Computed values

HSE06 hybrid DFT gives AgLaSn (No. 139) (remark: doubtful: it includes the strain energy of another functional's geometry) an E_form of -0.57 eV per atom.

DFT (PBEsol) predicts that Ta3Ru (P4/mmm) has an E_form of -0.26 eV per atom.

GW (G0W0 from r²SCAN) gives CdZn4S3Te2 (R3m) a theoretical direct band gap of 1.481 eV.

MACE-MPA-0 (machine-learned potential) gives K2NiF4-type Rb2ZnF4 (I4/mmm) (remark: without LO-TO splitting) an ω_max(Γ) of 345 1/cm.

DFT-LDA gives In3Ga2Al2As7 (No. 119) (remark: doubtful: the gap is so narrow that the bands may be inverted) a hole eff. mass (directional harmonic avg.) of 0.065 mₑ.

r2SCAN meta-GGA gives SrCa2As2 (P-3m1) an electron effective mass of 0.71 mₑ.

DFT (PBEsol) gives BeCdGe2As4 (No. 82) (+1% uniaxial strain along [001]) (remark: without LO-TO splitting) an ω_max(Γ) of 481 1/cm.

HSE06 hybrid DFT gives Ti2CuAg3 (No. 187) (+1.5% biaxial strain in the (11-20) plane) a volume per atom of 16.4 A^3/atom.